Computed values

compound & symmetry & theory & result \\
\hline
MnCrRh2O6 & P1 & r2SCAN+U & density 6.59 g cm⁻³; decomposition energy ΔE$_d$ (compound minus competing phases) 30 meV atom⁻¹ \\
Zr2Fe3Be & P63/mmc & DFT-r2SCAN & spin polarization of the current (negative for minority spin) 0.0 % \\